wurtzite GaN (P63mc), interstitial W, net spin 2 μB at charge +2 and 1 μB at charge +1, in a metastable form at charge +1 / DD-r²SCAN + one-dimensional multiphonon theory with HSE06 coupling (remark: from an extrapolated curve; near or past the s-wave limit, so it only shows fast capture; such values missed their lab check badly, and real capture can be far faster) / direct multiphonon electron capture cross-section at 300 K, charge state +2: 1.2e-12 cm²
monoclinic HfO₂ (P2₁/c), B at an interstitial site, spin state with total moment 1 μB for defect charge +2 and 0 μB for defect charge +1, metastable form of the defect at charge +2 / HISS + one-dimensional multiphonon theory with HSE06 coupling (remark: one charge is never the lowest (negative U); other routes probably dominate; such values missed their lab check badly, and real capture can be far faster) / direct multiphonon electron capture cross-section at 300 K, charge state +2: 2.9e-17 cm²